{"compound": "rubidium lutetium selenide (RbLuSe2)", "space_group": "No. 166", "method": "r²SCAN+rVV10", "ΔEf [eV atom⁻¹]": -1.97}
{"compound": "strontium yttrium bismuth oxide (Sr2YBiO6)", "space_group": "No. 225", "method": "DFT (r2SCAN)", "ΔEf [eV atom⁻¹]": -2.58}
{"compound": "perovskite CaNiH3", "method": "DFT (r2SCAN)", "ΔEf [eV atom⁻¹]": -0.52}
{"compound": "fluorite-type RhH2", "method": "DFT (r2SCAN)", "ΔEf [eV atom⁻¹]": 0.00}
{"compound": "sodium thallium selenide (NaTlSe2)", "space_group": "No. 166", "method": "DFT (r2SCAN)", "ΔEf [eV atom⁻¹]": -0.66}
{"compound": "α-LiGaO2", "space_group": "R-3m", "method": "hybrid DFT (HSE06)", "ΔEf [eV atom⁻¹]": -2.05}
{"compound": "LuInSe2", "space_group": "R-3m", "method": "r²SCAN+rVV10", "ΔEf [eV atom⁻¹]": -1.44}
{"compound": "Sr2YSbO6", "space_group": "No. 225", "method": "DFT (r2SCAN)", "ΔEf [eV atom⁻¹]": -2.90}
{"compound": "ytterbium nickel hydride (YbNiH3)", "space_group": "No. 221", "method": "DFT (r2SCAN)", "ΔEf [eV atom⁻¹]": -0.55}
{"compound": "YOI", "space_group": "No. 12", "method": "r²SCAN+D4", "ΔEf [eV atom⁻¹]": -3.02}
{"compound": "stannite-type Cu2MgSnS4", "method": "DFT (r2SCAN)", "ΔEf [eV atom⁻¹]": -0.73}
{"compound": "FeBi2 intermetallic", "space_group": "No. 140", "system": "no spin", "method": "DFT (r2SCAN)", "ΔEf [eV atom⁻¹]": 0.73}
{"compound": "lithium beryllium arsenide (LiBeAs)", "space_group": "No. 129", "method": "DFT (r2SCAN)", "ΔEf [eV atom⁻¹]": -0.58}
{"compound": "rubidium lead fluoride (Rb2PbF6)", "space_group": "No. 164", "method": "DFT (r2SCAN)", "ΔEf [eV atom⁻¹]": -2.64}
{"compound": "YCuSe2", "space_group": "R3m", "method": "DFT (r2SCAN)", "ΔEf [eV atom⁻¹]": -1.37}
{"compound": "sodium beryllium arsenide (Na4BeAs2)", "space_group": "No. 166", "method": "r²SCAN+rVV10", "ΔEf [eV atom⁻¹]": -0.51}